Calculations on Al(C2H5)F2(a) → AlF2(a) + C2H5(a), IrAl(110), Al/Ir termination with harmonic transition-state theory on optB88-vdW//rev-vdW-DF2 (remark: the same calculation in rev-vdW-DF2 missed its lab check on barriers; the saddle has no imaginary mode on a rigid slab; an earlier saddle may be higher) yield a base-10 logarithm of the forward reaction rate constant in s⁻¹ at 200 °C of 8.8, a base-10 logarithm of the forward reaction rate constant in s⁻¹ at 300 °C of 9.4, a base-10 logarithm of the forward reaction rate constant in s⁻¹ at 400 °C of 9.8, a log10 of the reverse rate constant in s⁻¹ at 300 °C, per site at unit coverages of 8.5 and a log₁₀ of the surface reaction probability per collision from the gas phase at 300 °C of 0.0.

With ωB97M-V//ωB97X-D3(BJ), we obtain for gas-phase elimination of atomic bromine from WBr5⁺ yielding WBr4⁺ (remark: not checked against measurements) an E_diss at 0 K of 1.25 eV.

Calculations on c-C(CHC)CHCHCHCHCH/Ru(0001) with rev-vdW-DF2 yield a net adsorbate charge (Bader partitioning of the electron density) of -0.85 e, a work function change upon adsorption at one adsorbate per 1.02 nm² of -1.01 eV and a highest adsorbate normal-mode frequency (harmonic approximation) of 3062 cm⁻¹.

With RPBE-D3//r²SCAN+rVV10, we obtain for atomic H adsorbed on α-quartz SiO2(0001) with 9.7 geminal silanols per nm² (adsorbate surface density 0.70 × 10¹⁸ m⁻²) (remark: the same calculation in r2SCAN+rVV10 missed its lab check) an adsorption energy, negative when adsorption is favourable of -0.05 eV and a ΔE_ads relative to ½ H2(g) of 2.24 eV.